First-principles data

amorphous 3:1:2 indium-gallium-zinc oxide, O atom (bonded to 1 In, 2 Ga and 1 Zn; 3.10 Å from the defect) at an O vacancy (charge 0; the missing O was bonded to 2 In and 1 Ga; nearest metals In at 1.5 Å, In at 1.6 Å, Ga at 2.9 Å, Ga at 3.1 Å and In at 3.4 Å)
functional: HSE06 on r2SCAN geometries
remark: such values missed their lab check; a learned potential made the glass; it may ionize in a larger cell; includes a lasting rearrangement of the glass; the sign means little, as η is near 1
¹⁷O C_Q: 4.44 MHz

amorphous 2:2:1 indium-gallium-zinc oxide, O atom (bonded to 3 In; 2.54 Å from the defect) at interstitial H (charge -1; as H on metal; nearest metals Ga at 1.8 Å, In at 2.0 Å, In at 2.7 Å, In at 3.0 Å and Ga at 3.0 Å)
functional: LAK on r2SCAN geometries
remark: such values missed their lab check; a learned potential made the glass; usually not the lowest form at this charge; the sign means little, as η is near 1
¹⁷O C_Q: -3.88 MHz

gaseous SeH(OMe)⁻, doublet, anion of: hydrido(methoxo)selenium
functional: ωB97X-D3(BJ)
vibrational zero-point energy: 1.247 eV
harmonic wavenumber of the lowest-frequency vibration: 71 cm⁻¹
highest harmonic vibrational frequency: 2900 cm⁻¹

m-ZrO2 (space group P21/c) with substitutional Nb at 12.5% of cation sites and N at 6.25% of anion sites, relaxed lattice parameters and positions (zero stress), one Zr28Nb4O60N4 SQS, no configurational averaging
functional: r2SCAN+rVV10
lattice parameter β of the monoclinic cell: 99.3 deg
cell volume divided by the number of cation sites: 34.73 Å^3

methylated amorphous SiO2 (a model of SiOCH), with 2.8 Si-CH3 and 1.4 OH per nm², reaction RuCpEt(CO)2 → Ru(C5H5)Et(CO)* + CO (RuCpEt(CO)2 = dicarbonyl(cyclopentadienyl)(ethyl)ruthenium) at a full inhibitor layer of (dimethylamino)trimethylsilane (bound by SiMe3(NMe2) + H* → SiC3H9* + C2H7N; 0.7 per nm²), 1.45 nm² cell
functional: r2SCAN+rVV10
remark: an unconfirmed saddle; one patch of a glass that a learned potential made; the slab may have a lower form
Bader charge of the reacting O atom at the transition state: -1.68 e
Bader charge of the reacting Ru atom at the transition state: 0.81 e
Bader charge of the reacting C atom at the transition state: 1.15 e

isolated W adatom on Cu(100) whose top layer contains Al at a fraction of 1/4
functional: r2SCAN+rVV10
remark: not checked against measurements; the adatom is metastable, as it's lower once it enters or rearranges the surface; probably depends on the cell's size; functionals disagree on its spin; the added element's arrangement is assumed
activation energy for adatom exchange with a surface atom: 0.321 eV

monoclinic (P21/c) ZrO2 with B on 12.5% of the cation sites and compensating vacancies on 3.12% of the O sites, stress-free, one quasi-random Zr28B4O62 cell
functional: r2SCAN+rVV10
remark: not checked against measurements
K_VRH: 179 GPa
arithmetic mean of the Voigt and Reuss shear moduli: 80 GPa

Cu2O(100) with a bridging OH density of 5.6 nm⁻², as a model of the native oxide on Cu, reaction [C2H5O]* + HfCl4 → Cl* + [C2H5O]HfCl3 at a full inhibitor layer of ethanol (bound by EtOH + OH* → C2H5O* + H2O; 5.6 per nm²), 1.43 nm² supercell, gas pressure 10 Pa
functional: transition-state theory on HSE06-D3(BJ)//r2SCAN+rVV10
remark: not checked against measurements; a higher saddle may lie on the way; an unconfirmed saddle; other bonds change too; the separated products may be too high; with estimated vibrations
log₁₀ of the net reaction rate per surface site (s⁻¹) at 150 °C, side reactions ignored: -4.8
log₁₀ of the net reaction rate per surface site (s⁻¹) at 250 °C, side reactions ignored: -3.9
log₁₀ of the net reaction rate per surface site (s⁻¹) at 350 °C, side reactions ignored: -3.3

exchange reaction MoI4(g) + Al(CH3)2Cl(g) → MoClI3(g) + Al(CH3)2I(g)
functional: ωB97M-V//ωB97X-D3(BJ)
remark: not checked against measurements
enthalpy of reaction at 298 K: 18.1 kJ/mol
Gibbs free energy of reaction at 100 °C and 1 bar: 11.6 kJ/mol
Gibbs free energy of reaction at 200 °C and 1 bar: 9.6 kJ/mol
Gibbs free energy of reaction at 300 °C and 1 bar: 7.7 kJ/mol
Gibbs free energy of reaction at 400 °C and 1 bar: 5.7 kJ/mol

the gas-phase reaction Al(CH3CH(CH2)CH3)F2 → Al(CH3)F2 + CH3CHCH2
functional: transition-state theory on ωB97M-V//PBE0-D3(BJ) with Lindemann falloff
remark: this method missed its lab check on main-group rates
log10 of the rate constant in s⁻¹ at 300 °C in 100 Pa of N2: -1.1

4H-SiC, oxygen atom occupying a carbon lattice site (O_{C}), 4H polytype, hexagonal C site, charge state +1, 1 unpaired electron, free-carrier scattering neglected, defect concentration 1×10²⁰ cm⁻³, T = 300 K, RTA
functional: HSE06 (partly with r2SCAN force constants) + T-matrix and Boltzmann transport
remark: the same calculation in r2SCAN missed its lab check on dopants that give free carriers; the defect's scattering is probably a little low; leaves out scattering by the defect's spin or reorientation; from a small supercell, whose images affect the defect strongly
phonon frequency at 50% cumulative lattice thermal conductivity: 2.7 THz
phonon mean free path Λ corresponding to a normalized cumulative thermal conductivity of 50%: 1400 nm

reaction MoCp(CO)(NO)* → MoCp(NO)* + CO* on Mo(321)
functional: r2SCAN+rVV10//rev-vdW-DF2
remark: the same calculation in rev-vdW-DF2 missed its lab check; the barrier may be far too high, as the path may not begin at the reactant's lowest pose; only an estimate, as no saddle converged
E_TS − E_IS, with the adsorbed reactant as initial state: 0.56 eV